DFT results

## HgB₂SnO₆ [R3̄, rhombohedral], neutral boron vacancy (V_B), 40-atom host supercell
evGW0@r²SCAN results
calculated gap between filled and empty levels: 2.280 eV

## Hf₂NiGeSi [C2/m, monoclinic]
DFT-r2SCAN results
volume: 16 Å³/atom

## SrCa5SSe3Te2 [Cm]
SevenNet-0 (machine-learned potential) results
transverse speed of sound in a polycrystal: 2.387 km/s
elastic Debye temperature: 257.4 K

## Mg₂YNi, (001) slab, approximately 12 Å thick, indexed in the ordered unit cell, with Zn on the outermost Mg sites
DFT-PBEsol results
work function: 4.1 eV

## Au4In2SnSb [Pmm2]
DFT-r2SCAN results
volume: 22 Å³/atom

## TlCdBr₃ [Pnma, orthorhombic], (010) face, 6.1 Å thin film
DFT-r2SCAN results
ionization energy: 7.1 eV

## Hf2VN3 [P-3m1], (10-10) surface, 10.8 Å film
optB88-vdW results
remark: doubtful
density of states within about 0.2 eV of the Fermi level: 0.465 states/eV per atom

## HfZrNb₂Se₆Te₂ [Pm, monoclinic]
revTPSS results
density of states within about 0.4 eV of the Fermi level: 0.499 states/eV per atom

## SrMoF₆ [Fm3̄m, cubic], neutral molybdenum vacancy (V_Mo), 32-atom host supercell
DFT-r2SCAN results
remark: doubtful: the run may have ended in a false, metastable or unconverged electronic or spin state
spin polarisation near the Fermi level: 99.99 %
net spin moment of the cell: 2 μB
largest spin moment on one atom: 0.843 μB

## Ba₅O₄ [I4/m, tetragonal]
MACE-MPA-0 (machine-learned potential) results
formation energy: -2.3 eV/atom

## InGaAl4Sb6 [P1], neutral Sb-on-Al antisite (site 2 of 4), 24-atom cell, from the pure elements
DFT (LDA) results
remark: doubtful: it includes the strain energy of another functional's geometry
formation energy: 1.5 eV

## Sr₅CaZn₆ [C2/m, monoclinic], lanthanum on the strontium site (La_Sr) (site 3 of 3), 1 out of 15
DFT-HSE06 results
density of states within about 0.4 eV of the Fermi level: 0.615 states/eV per atom

## Sc₂Co₃Pt [R3̄m, rhombohedral], neutral oxygen at an interstitial site (Oᵢ), 24-atom supercell, referenced to the pure elements
DFT-HSE06 results
remark: doubtful: it includes the strain energy of another functional's geometry
formation energy: -1.4 eV

## AlB2-type VB2 [P6/mmm], Te substituting for B, 3.12% Te
DFT-PBEsol results
density of states within about 0.4 eV of the Fermi level: 0.475 states/eV per atom

## Sn₂SiGe₃ [P1, triclinic], bismuth on the germanium site (Bi_Ge) (site 3 of 6), 1 out of 12
WC results
remark: doubtful: it includes the strain energy of another functional's geometry
substitution energy: 0.8 eV

## V₄Cr [R3̄m, rhombohedral], neutral chromium vacancy (Vac_Cr), 35-atom host supercell, V-rich regime
r²SCAN+rVV10 results
formation energy: 2.8 eV

## 4H-BaCrO3 [P63/mmc], neutral Cr vacancy, 40-atom cell, from the pure elements
DFT-PBEsol results
remark: not the ground state
formation energy: 3.6 eV

## NiAu2Zn3 [P4/mmm]
OFR2 results
remark: doubtful: it includes the strain energy of another functional's geometry
formation energy: -0.2 eV/atom

## Ca₂Pd₆Ga [C2/m, monoclinic], copper on the palladium site (Cu_Pd) (11-fold site), 1 out of 24
DFT-r2SCAN results
density of states within about 0.4 eV of the Fermi level: 0.341 states/eV per atom

## La₈AgCu₂ [C2/m, monoclinic]
DFT-r2SCAN results
formation energy: -0.1 eV/atom

## Cu8As [I4/mmm]
SCAN+rVV10 results
density of states within about 0.2 eV of the Fermi level: 0.309 states/eV per atom

## CaYS₂ [R3̄m, rhombohedral]
DFT-PBEsol results
density of states within about 0.4 eV of the Fermi level: 0.326 states/eV per atom

## LaPdGa₂Al₄ [P4/mmm, tetragonal], copper on the palladium site (Cu_Pd), 1 out of 4
OFR2 results
remark: doubtful: it includes the strain energy of another functional's geometry
substitution energy: 1.7 eV

## Al4PAs3 [P3m1], (11-20) surface, 6.0 Å film
DFT-r2SCAN results
surface energy: 0.9 J/m2

## SnCdHg₂Se₄ [I4̄2m, tetragonal]
PET-MAD-S 1.6 (machine-learned potential) results
energy of mixing from SnHg3Se4 and SnCd3Se4 in the I-42m structure: 1.357 meV/atom

## WRu₂Si, (110) slab, approximately 8 Å thick, indexed in the ordered unit cell, with Fe on the outermost Ru sites
HISS results
density of states within about 0.2 eV of the Fermi level: 0.277 states/eV per atom
spin polarisation near the Fermi level: 1.24 %
largest spin moment on one atom: 2.800 μB

## CoV [Pm3̄m, cubic], (110) face, 10.1 Å thin film
PBEsol+DMFT results
largest lasting moment of a d shell in the paramagnet: 0.920 μB
largest instantaneous moment of a d shell: 2.202 μB
mass enhancement of the quasiparticles: 2.135

## BaMg₂Ge₂ [I4/mmm, tetragonal], (100) face, 6.9 Å thin film
r²SCAN+SOC results
calculated band gap: 0.0 eV

## CdZn2Se3 [P3m1], Cu substituting for Zn (site 1 of 2), 1 in 8
DFT-PBEsol results
remark: doubtful
net spin moment of the cell: 0.446 μB
largest spin moment on one atom: 0.115 μB

## Hg₇ZnSe₃Te₅ [Cm, monoclinic], neutral mercury vacancy (V_Hg) (site 2 of 7), 48-atom host supercell
DFT-r2SCAN results
calculated gap between filled and empty levels: 0.000 eV

## Rb₄KF₅ [Immm, orthorhombic], neutral fluorine vacancy (V_F) (site 1 of 3), 30-atom host supercell
DFT-HSE06 results
mean outward shift of the defect site's first shell of neighbours: 0.117 Å
largest shift of a host atom: 0.169 Å

## BaVO₃Cl [Pnma, orthorhombic]
HISS results
calculated widest gap near the Fermi level: 4.546 eV
calculated gap between filled and empty levels: 4.546 eV